Calculated properties

At the HSE level, substitutional Ca on the Si site in 4H-carborundum (4H polytype, charge -1, spin 1/2, on the quasi-cubic site of Si, about Cs symmetry, nucleus: C with 3 Si at 1.84 to 1.86 Å and 1 Ca at 2.23 Å, with the most spin) shows a principal ¹³C hyperfine value (smallest in size) of 9.22 MHz, a principal ¹³C hyperfine value (middle in size) of 9.29 MHz, a principal ¹³C hyperfine value (largest in size) of 185 MHz and a core-polarization part of the isotropic ¹³C hyperfine coupling of -67.9 MHz.